Calculated properties

formula; system; theory; remark; result
InGaZnO4 in a low-density amorphous state at 4.75 g/cm³; "H atom (neighbours Ga at 1.61 Å (which has 3 O), Zn at 1.74 Å (3 O); nearest O at 2.77 and 2.81 Å) at an O vacancy holding one H (charge 0; as H on metal; the missing O was bonded to 1 Ga and 3 Zn; nearest metals Ga at 1.6 Å, Zn at 1.8 Å, Zn at 2.2 Å, Zn at 3.7 Å and Zn at 3.8 Å)"; r2SCAN; "not checked against measurements; a learned potential made the glass; this form is never the stable one in HSE06"; "isotropic part of the ¹H hyperfine tensor 2.6 MHz; ¹H hyperfine coupling tensor principal component (smallest in magnitude) 1.4 MHz; principal value of A(¹H) with the second-largest magnitude 1.8 MHz; ¹H hyperfine interaction along the principal axis of strongest coupling 4.6 MHz"
a-In-Ga-O (cation ratio In:Ga = 1:5); "H atom (neighbours Ga at 2.13 Å (which has 4 O), Ga at 2.17 Å (4 O); nearest O at 1.93 and 2.25 Å) with the most spin in its sphere at interstitial H (charge 0; as H on metal; nearest metals Ga at 2.1 Å, Ga at 2.2 Å, Ga at 2.9 Å, Ga at 2.9 Å and In at 3.1 Å)"; HSE06 on r2SCAN geometries; "a learned potential made the glass; the structure isn't a minimum in HSE06; this form is never the stable one in HSE06"; "isotropic part of the ¹H hyperfine tensor 1111 MHz; ¹H hyperfine coupling tensor principal component (smallest in magnitude) 1104 MHz; principal value of A(¹H) with the second-largest magnitude 1111 MHz; ¹H hyperfine interaction along the principal axis of strongest coupling 1119 MHz"
a-Ga-Zn-O (cation ratio Ga:Zn = 1:5); "H atom (neighbours Ga at 1.70 Å (which has 3 O), Ga at 1.73 Å (3 O); nearest O at 2.65 and 2.68 Å) at an O vacancy holding one H (charge 0; as H on metal; the missing O was bonded to 2 Ga and 1 Zn; nearest metals Ga at 1.9 Å, Ga at 2.0 Å, Ga at 2.5 Å, Zn at 2.5 Å and Zn at 3.1 Å)"; LAK on r2SCAN geometries; "not checked against measurements; a learned potential made the glass; this form is never the stable one in HSE06"; "isotropic part of the ¹H hyperfine tensor 23.8 MHz; ¹H hyperfine coupling tensor principal component (smallest in magnitude) 20.5 MHz; principal value of A(¹H) with the second-largest magnitude 21.6 MHz; ¹H hyperfine interaction along the principal axis of strongest coupling 29.3 MHz"
amorphous In-Ga-Zn oxide (In:Ga:Zn = 5:1:6); "H that isn't a hydroxyl's at interstitial H (charge 0; with a neutral H atom or a hole on O)"; r2SCAN; "a learned potential made the glass; such forms are almost never the stable ones; most sites ionize in HSE06"; "mean value of the isotropic ¹H hyperfine parameter over 10 sites 603 MHz; ¹H isotropic hyperfine coupling a_iso (lowest of 10 sites) 308 MHz; isotropic part of the ¹H hyperfine tensor (highest value among 10 sites) 897 MHz; variability (1 SD) of the Fermi contact term of the ¹H hyperfine interaction across 10 sites 184 MHz"
amorphous indium gallium zinc oxide with an atomic ratio of In:Ga:Zn = 3:2:1; "H atom (neighbours Zn at 1.68 Å (which has 4 O); nearest O at 2.27 and 2.62 Å) at interstitial H (charge 0; as H on metal; nearest metals Zn at 1.7 Å, Ga at 2.5 Å, In at 2.8 Å, Ga at 2.9 Å and In at 2.9 Å)"; HSE06 on r2SCAN geometries; "a learned potential made the glass; this form is never the stable one in HSE06"; "isotropic part of the ¹H hyperfine tensor 894 MHz; ¹H hyperfine coupling tensor principal component (smallest in magnitude) 892 MHz; principal value of A(¹H) with the second-largest magnitude 894 MHz; ¹H hyperfine interaction along the principal axis of strongest coupling 895 MHz"
amorphous indium gallium zinc oxide with an atomic ratio of In:Ga:Zn = 2:3:1; "H atom (neighbours Ga at 1.63 Å (which has 4 O), Ga at 2.00 Å (5 O); nearest O at 2.41 and 2.53 Å) at an O vacancy holding one H (charge 0; as H on metal; the missing O was bonded to 2 In and 2 Ga; nearest metals In at 1.7 Å, Zn at 1.8 Å, Ga at 2.2 Å, Ga at 3.2 Å and Ga at 3.6 Å)"; LAK on r2SCAN geometries; "not checked against measurements; a learned potential made the glass; it may ionize in a larger cell; this form is never the stable one in HSE06"; "isotropic part of the ¹H hyperfine tensor 26.7 MHz; ¹H hyperfine coupling tensor principal component (smallest in magnitude) 25.6 MHz; principal value of A(¹H) with the second-largest magnitude 26.0 MHz; ¹H hyperfine interaction along the principal axis of strongest coupling 28.5 MHz"
a-Ga-Zn-O (cation ratio Ga:Zn = 2:1); "H atom (neighbours Zn at 1.71 Å (which has 3 O), Ga at 1.84 Å (3 O); nearest O at 2.47 and 2.51 Å) at an O vacancy holding one H (charge 0; as H on metal; the missing O was bonded to 2 Ga and 2 Zn; nearest metals Ga at 1.9 Å, Zn at 2.1 Å, Ga at 2.1 Å, Zn at 3.2 Å and Ga at 3.2 Å)"; LAK on r2SCAN geometries; "not checked against measurements; a learned potential made the glass; this form is never the stable one in HSE06"; "isotropic part of the ¹H hyperfine tensor 84 MHz; ¹H hyperfine coupling tensor principal component (smallest in magnitude) 80.0 MHz; principal value of A(¹H) with the second-largest magnitude 81.0 MHz; ¹H hyperfine interaction along the principal axis of strongest coupling 92.0 MHz"
amorphous indium gallium zinc oxide with an atomic ratio of In:Ga:Zn = 1:3:2; "H atom (neighbours Zn at 1.68 Å (which has 3 O), Ga at 1.73 Å (3 O); nearest O at 2.58 and 2.83 Å) at an O vacancy holding one H (charge 0; as H on metal; the missing O was bonded to 2 Ga and 1 Zn; nearest metals Ga at 1.6 Å, Ga at 1.9 Å, Zn at 2.2 Å, Ga at 3.2 Å and Ga at 3.3 Å)"; r2SCAN; "not checked against measurements; a learned potential made the glass; this form is never the stable one in HSE06"; "isotropic part of the ¹H hyperfine tensor 234 MHz; ¹H hyperfine coupling tensor principal component (smallest in magnitude) 229 MHz; principal value of A(¹H) with the second-largest magnitude 231 MHz; ¹H hyperfine interaction along the principal axis of strongest coupling 244 MHz"